DFT results

Calculations on rhombohedral As1 Cs4 I1 [R-3m, No. 166] with SOGGA yield a calculated gap between filled and empty levels of 0.000 eV.
With GW (G0W0 from r²SCAN), we obtain for Sb_In^{×} (site 2 of 2) in monoclinic Al2 In1 Sb3 [Pm, No. 6] (48 atoms/cell) a calculated gap between filled and empty levels of 0.562 eV.
Calculations on V_Sc^{×} in rhombohedral Cl6 Li1 Na2 Sc1 [R3, No. 146] (40 atoms/cell) with DD-RSH-CAM yield a calculated gap between filled and empty levels of 4.830 eV, a net spin moment of the cell of 3 μB and a largest spin moment on one atom of 0.450 μB.
With HSE06 hybrid DFT, we obtain for C_N in orthorhombic H1 Mg1 N1 [Ama2, No. 40] (1/16 substitution) a calculated gap between filled and empty levels of 1.994 eV, a net spin moment of the cell of 1 μB and a largest spin moment on one atom of 0.362 μB.
Calculations on a neutral H interstitial in Ca2PbI6 [P-31m] (27-atom cell) with HSE03 yield a calculated gap between filled and empty levels of 1.756 eV, a net spin moment of the cell of 1 μB and a largest spin moment on one atom of 0.250 μB.
With HSE06 hybrid DFT, we obtain for S_N (site 2 of 2) in hexagonal Al1 N3 Ti4 [P6_3/mmc, No. 194] (doped with 16.7% sulfur) a calculated gap between filled and empty levels of 0.000 eV.
Calculations on P_O in a sheet of H1 I1 O1 Pb1 (doped with 16.7% phosphorus) with GGA-PBEsol yield a calculated gap between filled and empty levels of 0.000 eV.
With HSE06 hybrid DFT, we obtain for Ge_Al (site 3 of 4) in rhombohedral Al4 As4 Cd1 S1 [R3m, No. 160] (1/16 substitution) a calculated gap between filled and empty levels of 0.000 eV.
Calculations on Zn substituting for Cd in CdInSbSe [R3m] (1 in 7) with GGA-PBEsol yield a calculated gap between filled and empty levels of 0.000 eV.
With HSE12s, we obtain for S_O (4-fold site) in perovskite YTiO3 [Pnma, No. 62] (1/24 substitution) a calculated gap between filled and empty levels of 2.817 eV, a net spin moment of the cell of 8 μB and a largest spin moment on one atom of 0.754 μB.
Calculations on Sr_Rb (next to 3 Bi and 6 K) in hexagonal Bi1 K4 Rb2 Sb1 [P-6m2, No. 187] (doped with 25% strontium) with HSE03 (remark: doubtful: the moment doesn't fit the electron count, so bands are partly filled on this k-mesh) yield a calculated gap between filled and empty levels of 0.000 eV, a net spin moment of the cell of 0.778 μB and a largest spin moment on one atom of 0.066 μB.
Calculations on Sn substituting for As in In4NP2As [Pm] (1 in 4) with GAM yield a calculated gap between filled and empty levels of 0.000 eV.
With HSE06 hybrid DFT, we obtain for Pt_Sn in kesterite copper zinc tin selenide [I-4, No. 82] (1/5 substitution) (remark: doubtful: the run may have ended in a false, metastable or unconverged electronic or spin state) a calculated gap between filled and empty levels of 0.000 eV.
With GGA-PBEsol, we obtain for a neutral Zn vacancy in LiNbO3-type ZnPbO3 [R3c] (40-atom cell) a calculated gap between filled and empty levels of 0.000 eV.
Calculations on Nb_As^{×} (next to 6 Nb) in monoclinic As3 Nb7 P5 Ta1 [C2, No. 5] (32 atoms/cell) with r2SCAN meta-GGA yield a calculated gap between filled and empty levels of 0.000 eV.
Calculations on a neutral Al interstitial in Y4Al4O11 [Pm] (38-atom cell) with DD-RSH-CAM yield a calculated gap between filled and empty levels of 1.719 eV, a net spin moment of the cell of 1 μB and a largest spin moment on one atom of 0.072 μB.
With HSE06 hybrid DFT, we obtain for Sn_Al (site 1 of 5) in rhombohedral Al5 Ga2 P4 Sb3 [R3m, No. 160] (doped with 5% tin) a calculated gap between filled and empty levels of 0.000 eV.
Calculations on monoclinic Ag2 Sn1 Te3 [Cc, No. 9] with GGA-PBEsol yield a calculated gap between filled and empty levels of 0.042 eV.
Calculations on Zr_Nb in monoclinic tin niobate (SnNb2O6) [C2/c, No. 15] (doped with 25% zirconium) with HISS yield a calculated gap between filled and empty levels of 1.356 eV, a net spin moment of the cell of 1 μB and a largest spin moment on one atom of 0.172 μB.
With HSE06 hybrid DFT, we obtain for P substituting for O (site 2 of 2) in Li2MnTeO6 [R3] (8.33% P) a calculated gap between filled and empty levels of 0.489 eV, a net spin moment of the cell of 7 μB and a largest spin moment on one atom of 3.146 μB.
With GGA-PBEsol, we obtain for Pd substituting for Cu in CuPN2 [I-42d] (1 in 16) a calculated gap between filled and empty levels of 0.309 eV.
Calculations on C substituting for N in KTaN2 [I-42d] (1 in 16) with DSH yield a calculated gap between filled and empty levels of 1.786 eV, a net spin moment of the cell of 1 μB and a largest spin moment on one atom of 0.452 μB.
With BLYP, we obtain for Bi_Te in tetragonal Ag1 Hg2 In1 Te4 [I-42m, No. 121] (1/16 substitution) a calculated gap between filled and empty levels of 0.000 eV.
With HSE06 hybrid DFT, we obtain for H_i^{×} in monoclinic Cr2 O8 Rb1 Sc1 [C2/m, No. 12] (48 atoms/cell) a calculated gap between filled and empty levels of 2.400 eV, a net spin moment of the cell of 1 μB and a largest spin moment on one atom of 0.942 μB.